DFT results

crystal	space group	case	functional	remark	result
alpha-calcium	-	(001)-oriented single crystal, current in the (001) plane at 90° to [110], completely diffuse boundary scattering at the surfaces	r2SCAN + a Boltzmann size-effect model	-	ρ_film (5 nm, 295 K) 20.8 μΩ·cm; ρ_film (10 nm, 295 K) 14.0 μΩ·cm; ρ_film (20 nm, 295 K) 10.1 μΩ·cm
YNi4Si	Cmmm	averaged over orientations, single crystal with fully diffuse surfaces, with the a axis shorter than b	PBEsol + a Boltzmann size-effect model	not checked against measurements; its bulk resistivity comes from a calculation that missed its lab check	ρ_film (5 nm, 295 K) 26.1 μΩ·cm; ρ_film (10 nm, 295 K) 20.5 μΩ·cm; ρ_film (20 nm, 295 K) 17.6 μΩ·cm; ρ_film (50 nm, 295 K) 15.9 μΩ·cm
PtLa	Cmcm, orthorhombic	J ∥ [11̄0] on (111), single crystal, Fuchs-Sondheimer-type diffuse surfaces with p = 0	r2SCAN + a Boltzmann size-effect model	not checked against measurements; its bulk resistivity comes from a calculation that missed its lab check	ρ_film (5 nm, 295 K) 41.2 μΩ·cm; ρ_film (10 nm, 295 K) 32.6 μΩ·cm; ρ_film (20 nm, 295 K) 28.2 μΩ·cm
B2 AlIr	Pm3̄m, cubic	(111)-oriented single crystal, current in the (111) plane at 90° to [101̄], completely diffuse boundary scattering at the surfaces	r2SCAN + a Boltzmann size-effect model	not checked against measurements; its bulk resistivity comes from a calculation that missed its lab check	ρ_film (5 nm, 295 K) 25.8 μΩ·cm; ρ_film (10 nm, 295 K) 16.4 μΩ·cm; ρ_film (20 nm, 295 K) 10.8 μΩ·cm
ε-InAu₃	-	top-surface normal (100), J in the surface plane, J ⊥ [001], single crystal, p = 0, b > a setting	r2SCAN + a Boltzmann size-effect model	not checked against measurements; its bulk resistivity comes from a calculation that missed its lab check	ρ_film (5 nm, 295 K) 20.1 μΩ·cm; ρ_film (10 nm, 295 K) 16.5 μΩ·cm; ρ_film (20 nm, 295 K) 14.3 μΩ·cm
Be₂Cu	Fd3̄m, cubic	J ∥ [110] on (001), single crystal, Fuchs-Sondheimer-type diffuse surfaces with p = 0	r2SCAN + a Boltzmann size-effect model	not checked against measurements; its bulk resistivity comes from a calculation that missed its lab check	ρ_film (5 nm, 295 K) 17.2 μΩ·cm; ρ_film (10 nm, 295 K) 11.4 μΩ·cm; ρ_film (20 nm, 295 K) 8.19 μΩ·cm
SnNi₃	Pmmn, orthorhombic	top-surface normal (010), J in the surface plane, J ⊥ [100], single crystal, p = 0, b > a setting	r2SCAN + a Boltzmann size-effect model	not checked against measurements; its bulk resistivity comes from a calculation that missed its lab check	ρ_film (5 nm, 295 K) 19.7 μΩ·cm; ρ_film (10 nm, 295 K) 13.7 μΩ·cm; ρ_film (20 nm, 295 K) 10.5 μΩ·cm
Ga	Cmcm	(111) top surface, current in that plane and perpendicular to [1-10], single crystal with fully diffuse surfaces	r2SCAN + a Boltzmann size-effect model	the lattice has imaginary phonons at 295 K in one or more functionals	ρ_film (5 nm, 295 K) 16.2 μΩ·cm; ρ_film (10 nm, 295 K) 12.7 μΩ·cm; ρ_film (20 nm, 295 K) 10.9 μΩ·cm